- Al0.1875In0.8125As/InP0.5625As0.4375 interface, (001) orientation, at the in-plane lattice constant of In0.4375Ga0.5625As: HSE06 with spin–orbit coupling electron barrier from the first layer into the second -0.00735 eV, hole barrier from the first layer into the second 0.148 eV, computed first layer's gap 0.761 eV, computed second layer's gap 0.901 eV
- Al0.75In0.25Sb/AlSb interface, (001) orientation, at the in-plane lattice constant of AlSb: HSE06 with spin–orbit coupling electron barrier from the first layer into the second 0.00822 eV, hole barrier from the first layer into the second 0.185 eV, computed first layer's gap 1.35 eV, computed second layer's gap 1.54 eV
- GaAs0.5625Sb0.4375/Al0.9375Ga0.0625As on GaAs0.625Sb0.375(001): HSE06 with spin–orbit coupling electron barrier from the first layer into the second 0.124 eV, hole barrier from the first layer into the second 0.830 eV, computed first layer's gap 0.776 eV, computed second layer's gap 1.73 eV
- GaP0.3125As0.6875/Ga0.8125Al0.1875As interface, (001) orientation, at the in-plane lattice constant of GaAs: HSE06 with spin–orbit coupling electron barrier from the first layer into the second -0.0404 eV, hole barrier from the first layer into the second 0.0248 eV, computed first layer's gap 1.55 eV, computed second layer's gap 1.53 eV